First-principles data

formula & space group & system & method & remark & result \\
\hline
quartz-type germanium(IV) oxide & - & (0001) slab, 9.4 Å film & HSE06@PBE & - & electron affinity χ 4.59 eV \\
In$_{4}$Ga$_{2}$P$_{3}$As$_{3}$ & P3m1 & substitutional oxygen on the phosphorus site (site 2 of 3), 1 in 9 & DFT (PBEsol) & - & a-axis lattice constant 4.105 Å; c 20.11 Å; doped-site bond distance d$_{avg}$, averaged over the 4 nearest neighbours 2.251 Å; change in cell volume per atom -2.006 % \\
Nb2WMo2 & R-3m & (0001) surface, 13.8 Å film & optB86b-vdW & doubtful: it includes the strain energy of another functional's geometry & specific surface energy 3.64 J/m2 \\
InAlN$_{2}$ & Pmc2$_{1}$ & (010) slab, 11.6 Å film & DFT-LDA & doubtful: it includes the strain energy of another functional's geometry & specific surface energy 1.71 J/m2 \\